{"compound": "FeIn3Ti2O10", "space_group": "P21", "method": "r2SCAN+U, with HSE06's ε∞", "largest coupling of a longitudinal thickness vibration [%]": 0.1, "largest longitudinal piezoelectric voltage coefficient [mV m/N]": 8.5, "largest harvesting figure e31,f²/ε [GPa]": 1.1, "largest coupling of a shear thickness vibration [%]": 0.3}
{"compound": "βII-Li2FeSiO4", "method": "r2SCAN+U, with HSE06's ε∞", "largest coupling of a longitudinal thickness vibration [%]": 11.2, "largest longitudinal piezoelectric voltage coefficient [mV m/N]": 133.9, "largest harvesting figure e31,f²/ε [GPa]": 15.4, "largest coupling of a shear thickness vibration [%]": 12.7}
{"compound": "K2SeS2", "space_group": "Cmc2_1, No. 36", "method": "r2SCAN+rVV10", "largest coupling of a longitudinal thickness vibration [%]": 3.8, "largest longitudinal piezoelectric strain coefficient [pC/N]": 8.9, "largest longitudinal piezoelectric stress coefficient [C/m²]": 0.35, "largest transverse coefficient e31,f of a clamped film [C/m²]": 0.23, "largest longitudinal piezoelectric voltage coefficient [mV m/N]": 114.1, "largest harvesting figure e31,f²/ε [GPa]": 0.8}
{"compound": "chalcopyrite CuAlTe2", "method": "r2SCAN", "largest coupling of a longitudinal thickness vibration [%]": 0.0, "largest longitudinal piezoelectric strain coefficient [pC/N]": 0.7, "largest longitudinal piezoelectric stress coefficient [C/m²]": 0.05, "largest transverse coefficient e31,f of a clamped film [C/m²]": 0.05, "largest longitudinal piezoelectric voltage coefficient [mV m/N]": 8.1, "largest harvesting figure e31,f²/ε [GPa]": 0.0}